transition-state theory on rev-vdW-DF2//r²SCAN+rVV10 predicts that the reaction Ru(acac)2(CO)2 → Ru(acac)2(CO)* + CO (Ru(acac)2(CO)2 = bis(acetylacetonato)dicarbonylruthenium) at a full inhibitor layer of acetic acid (bound by AcOH + OH* → C2H3O2* + H2O; 0.7 per nm²) on methylated a-SiO2 slab modeling SiOCH, bearing 2.8 Si-CH3 groups and 1.4 OH groups per nm² (surface cell area 1.45 nm², p = 10 Pa) (remark: not checked against measurements; crowded by its periodic images; one patch of a glass that a learned potential made; the slab may have a lower form; with estimated vibrations) has a log10 of the site-normalized net reaction rate in s⁻¹ at 150 °C, with competing channels neglected of -20.4, a log10 of the site-normalized net reaction rate in s⁻¹ at 250 °C, with competing channels neglected of -17.2 and a log10 of the site-normalized net reaction rate in s⁻¹ at 350 °C, with competing channels neglected of -14.9.
transition-state theory on rev-vdW-DF2//r²SCAN+rVV10 gives the reaction N-H* + HfCp(NMe2)3 → N-Hf(NMe2)3* + CpH (HfCp(NMe2)3 = (cyclopentadienyl)tris(dimethylamido)hafnium) on a-Si3N4 surface bearing 4.3 NH2 groups and 4.3 NH groups per nm² (surface cell area 1.16 nm², p = 10 Pa) (remark: this method missed its lab check on sticking probabilities; a lower, reacted state exists; crowded by its periodic images; its edge-sharing tetrahedra may be unusually reactive; one patch of a glass that a learned potential made; the slab has a lower form; with estimated vibrations) a log10 of the site-normalized net reaction rate in s⁻¹ at 150 °C, with competing channels neglected of -8.0, a log10 of the site-normalized net reaction rate in s⁻¹ at 250 °C, with competing channels neglected of -7.3, a log10 of the site-normalized net reaction rate in s⁻¹ at 350 °C, with competing channels neglected of -6.8 and a log10 of the site-normalized net reaction rate in s⁻¹ at 450 °C, with competing channels neglected of -6.4.
transition-state theory on rev-vdW-DF2//r²SCAN+rVV10 (no better than guessing on published processes) predicts that the initial uptake of bis(cyclopentadienyl)ruthenium with no inhibitor on bare Ru(0001) versus hydroxylated wurtzite ZnO(0001), with 5.6 bridging OH per nm² (p_precursor = 10 Pa) (remark: this method missed its lab check on sticking probabilities; first steps on ideal surfaces, not a film's selectivity; the limits are for a further step that takes 1 s or no time; this approach missed its lab check on selectivity; uptake on Ru(0001) may be too high) has a lower bound on the uptake rate on Ru(0001) relative to that on ZnO at 150 °C, as log10 of 16.5, a lower bound on the uptake rate on Ru(0001) relative to that on ZnO at 250 °C, as log10 of 14.2, a lower bound on the uptake rate on Ru(0001) relative to that on ZnO at 350 °C, as log10 of 12.7, an upper bound on log10 of the uptake-rate ratio, Ru(0001) to ZnO, at 150 °C of 18.5, an upper bound on log10 of the uptake-rate ratio, Ru(0001) to ZnO, at 250 °C of 15.9 and an upper bound on log10 of the uptake-rate ratio, Ru(0001) to ZnO, at 350 °C of 14.0.
transition-state theory on rev-vdW-DF2//r²SCAN+rVV10 predicts that the reaction RuO4 → RuO3* + O* at a full inhibitor layer of butanoic acid (bound by nPrCOOH → C4H7O2* + ½ H2; 6.3 per nm²), less one molecule per cell, on pristine Ru(0001) (surface cell area 1.57 nm², p = 10 Pa) (remark: not checked against measurements; from a constrained structure, not a true saddle; the adsorbed precursor is ionized, so this holds only at about one per cell; the inhibitors move aside, over an unknown barrier; the rate leaves out the wait in a deeper state, so may be far too fast; the top may be a constrained point on the way into the layer; with estimated vibrations) has a log10 of the site-normalized net reaction rate in s⁻¹ at 150 °C, with competing channels neglected of -1.1, a log10 of the site-normalized net reaction rate in s⁻¹ at 250 °C, with competing channels neglected of -0.8 and a log10 of the site-normalized net reaction rate in s⁻¹ at 350 °C, with competing channels neglected of -0.6.
HSE06-D3(BJ)//r²SCAN+rVV10 predicts that MoO2Cl2 adsorbed on a full inhibitor layer of 3-hexyne (bound by hexyne + H* → C6H11*; 2.8 per nm²) on w-CoO(0001) with a bridging OH density of 5.7 × 10¹⁴ cm⁻² (Co native oxide model) (surface cell area 1.40 nm²) (remark: not checked against measurements) has an energy change on adsorption of the intact molecule (negative if bound) of -0.40 eV.
r²SCAN+rVV10 gives the reaction C2F3O* + H2 → C2HF3O + H* at a full inhibitor layer of CF3COOH (bound by CF3COOH → C2OF3* + O* + ½ H2; 3.9 per nm²) on pristine Mo(110) (surface cell area 1.54 nm²) (remark: this method missed its lab check on layers' densities and losses; a lower path may exist) a transition-state energy referenced to the reactants at infinite separation of 0.15 eV and a largest on-path barrier, referenced to a local minimum along the path of 0.10 eV.
transition-state theory on rev-vdW-DF2//r²SCAN+rVV10 gives the reaction O-H* + ZrCl4 → O-ZrCl3* + HCl at a full inhibitor layer of aniline (bound by aniline + OH* → C6H6N* + H2O; 4.2 per nm²), less one molecule per cell, on amorphous HfO2 with 6.7 OH per nm² (1.19 nm² cell, gas at 10 Pa) (remark: not checked against measurements; one patch of a glass that a learned potential made; with estimated vibrations) an Ea(from adsorbed state, 250 °C) in the Arrhenius rate law of 1.12 eV, a base-10 logarithm of the unimolecular rate constant from the adsorbed state in s⁻¹ at 250 °C of 2.3, a base-10 logarithm of the reverse rate coefficient in s⁻¹ at 250 °C of 11.6 and a log10 of the reaction probability at 250 °C of -3.4.
transition-state theory on optB88-vdW//r²SCAN+rVV10 predicts that trimethylgallium adsorbed on a full inhibitor layer of butanethiol (bound by BuSH → C4H9S* + ½ H2; 5.6 per nm²), less one molecule per cell, on bare TiN(100) (1.78 nm² cell, gas at 10 Pa) (remark: not checked against measurements; the reference layer relaxed to a lower form; with estimated vibrations) has a lg θeq for molecular adsorption at 250 °C, with no reactions considered of -7.7.
transition-state theory on optB88-vdW//r²SCAN+rVV10 gives the reaction Ge-H* + HfCl4 → Ge-HfCl3* + HCl on 2×1-reconstructed Ge(100) with both atoms of each dimer terminated by one H apiece (surface cell area 1.28 nm², p = 10 Pa) (remark: r2SCAN+rVV10 missed its lab check on sticking probabilities; with estimated vibrations) a log10 of the site-normalized net reaction rate in s⁻¹ at 150 °C, with competing channels neglected of -9.8, a log10 of the site-normalized net reaction rate in s⁻¹ at 250 °C, with competing channels neglected of -7.8, a log10 of the site-normalized net reaction rate in s⁻¹ at 350 °C, with competing channels neglected of -6.4 and a log10 of the site-normalized net reaction rate in s⁻¹ at 450 °C, with competing channels neglected of -5.4.
transition-state theory on rev-vdW-DF2//r²SCAN+rVV10 gives the reaction C4H10O3P* → C4H10O2P* + O* at a full inhibitor layer of butylphosphonic acid (bound by BuPO3H2 → PC4H10O3* + ½ H2; 5.4 per nm²) on bare Cu(111) (1.48 nm² cell) (remark: r2SCAN+rVV10 missed its lab check on layers' densities and losses; other bonds change too; the products may lie far above their lowest places; with estimated vibrations) a base-10 logarithm of the reverse rate coefficient in s⁻¹ at 250 °C of 10.9.
transition-state theory on optB88-vdW//r²SCAN+rVV10 gives MoO2Cl2 adsorbed on a full inhibitor layer of pinacolborane (bound by HBpin + H* → BC6H12O2* + H2; 2.7 per nm²), less one molecule per cell, on non-crystalline Al2O3 with 7.2 surface OH groups per square nanometer (surface cell area 1.11 nm²) (remark: not checked against measurements; one patch of a glass that a learned potential made; the slab has a lower form; with estimated vibrations) an activation energy of non-dissociative desorption at 400 °C (Arrhenius) of 1.38 eV, a log10 k_des (k_des in s⁻¹) for desorption of the intact molecule at 250 °C of 5.0, a log10 k_des (k_des in s⁻¹) for desorption of the intact molecule at 400 °C of 8.0 and a log10 k_des (k_des in s⁻¹) for desorption of the intact molecule at 550 °C of 9.9.
transition-state theory on r²SCAN+rVV10 predicts that bis(ethylcyclopentadienyl)ruthenium adsorbed on a full inhibitor layer of butanethiol (bound by BuSH + OH* → C4H9S* + H2O; 5.8 per nm²) on (0001) facet of hexagonal La2O3 bearing 10.0 hydroxyl (OH) groups per square nanometer (surface cell area 1.20 nm², p = 10 Pa) (remark: not checked against measurements; crowded by its periodic images; the slab has a lower form; the surface has many forms, and lower ones may exist; with estimated vibrations) has a lg θeq for molecular adsorption at 250 °C, with no reactions considered of -9.6.
transition-state theory on r²SCAN+rVV10 gives tricarbonyl(cycloheptatriene)molybdenum adsorbed on a full inhibitor layer of pyridine (bound by pyridine → C5H4N* + ½ H2; 4.7 per nm²), less one molecule per cell, on pristine W(110) (surface cell area 1.48 nm²) (remark: not checked against measurements; with estimated vibrations) a log10(ν_des / s⁻¹) for desorption of the intact molecule at 250 °C of 17.9.
transition-state theory on rev-vdW-DF2//r²SCAN+rVV10 predicts that the reaction C5H14NSi* → CH2* + C4H12NSi* at a full inhibitor layer of (dimethylamino)trimethylsilane (bound by SiMe3(NMe2) → SiC5H14N* + ½ H2; 1.8 per nm²) on pristine Pt(111) (surface cell area 1.67 nm²) (remark: r2SCAN+rVV10 missed its lab check on layers' densities and losses; faster ways of decomposing weren't searched; the product can fall back, so it assumes a further step that takes 1 s; the products may lie far above their lowest places; with estimated vibrations) has a log10 of the site-normalized net reaction rate in s⁻¹ at 150 °C, with competing channels neglected of 0.0, a log10 of the site-normalized net reaction rate in s⁻¹ at 250 °C, with competing channels neglected of -0.1, a log10 of the site-normalized net reaction rate in s⁻¹ at 350 °C, with competing channels neglected of -0.2 and a log10 of the site-normalized net reaction rate in s⁻¹ at 450 °C, with competing channels neglected of -0.2.
r²SCAN+rVV10 gives tetrakis(ethylmethylamido)hafnium adsorbed on Si(100)-(2×1), with one Cl on each dimer atom (1.18 nm² cell) (remark: not checked against measurements; an electron probably moves on adsorption; crowded by its periodic images) an energy change on adsorption of the intact molecule (negative if bound) of -0.76 eV.
RPBE//r²SCAN+rVV10 gives the reaction Ta(NMe2)5 → C10H29N5Ta* + H* (by C-H scission; Ta(NMe2)5 = pentakis(dimethylamido)tantalum) on non-crystalline RuO2 skin on Ru(0001) carrying 3.8 OH groups per nm² (native oxide of ruthenium, modelled) (surface cell area 1.57 nm²) (remark: r2SCAN+rVV10 missed its lab check on barriers; its electronic state is in doubt; one patch of a glass that a learned potential made; other bonds change too) an activation energy Ea referenced to the adsorbed state of 1.11 eV and a transition-state energy referenced to the reactants at infinite separation of 1.72 eV.